Computed values

| crystal | symmetry | case | functional | remark | result |
|---|---|---|---|---|---|
| Ti2SiGeN4O2 | P1 | +1% biaxial strain in the (001) plane, other dimensions held | DFT-PBE | doubtful | average electron effective mass 2.86 m_0 |
| cubic Na2PtCl6 | Fm-3m | - | DFT (LDA) | - | calculated VBM–CBM gap 1.36 eV |
| hexagonal Sc5Al3N8 | P-6m2 | - | DFT (r2SCAN) | - | average volume per atom 12.2 A^3/atom |
| rhombohedral K4HgP2 | R-3m | - | DFT (LDA) | - | calculated VBM–CBM gap 0.87 eV |
| RbYHf2O6 | P4/mmm | - | MACE-MPA-0 (machine-learned potential) | - | minimum optical phonon frequency ω_min at the Γ point (imaginary modes negative) -156.4 cm-1 |
| orthorhombic Fe4GaAlB4 | Cmmm | no spin | SCAN | - | mean density of states in a window of roughly ±0.2 eV centred on EF 0.690 states/eV per atom |
| Sb2Se2Te | - | freestanding sheet, +2.25% uniaxial strain in its plane, at right angles to a shortest lattice vector, other dimensions held | DFT (r2SCAN) | - | conduction band minimum below the vacuum level 4.84 eV |
| FeB-type TiSi | Pnma | +2.4% uniaxial strain along [001] | MACE-MPA-0 (machine-learned potential) | - | strain energy 6.033 meV per atom; tension-positive uniaxial stress 5.446 GPa |